Task: estimate the r2SCAN+rVV10 result for a 4-atom Cu cluster on α-cristobalite SiO2(101) with 4.9 F per nm² (lowest flat-lying form).
Answer: shortest Cu-Cu distance within the cluster 2.23 Å, shortest distance to a surface F atom 2.24 Å, net Bader charge on the cluster 0.12 e, net Hirshfeld spin moment on the cluster 0.0 μB and adhesion energy against the free cluster frozen in this shape (positive if bound) 0.81 eV

Task: estimate the r2SCAN+rVV10 result for Ru(0001)-supported Cu6 cluster (most stable 3D or vertical isomer).
Answer: shortest Cu-Cu distance within the cluster 2.32 Å, shortest distance to a surface Ru atom 2.50 Å, net Bader charge on the cluster 0.16 e, net Hirshfeld spin moment on the cluster 0.0 μB and adhesion energy against the free cluster frozen in this shape (positive if bound) 11.52 eV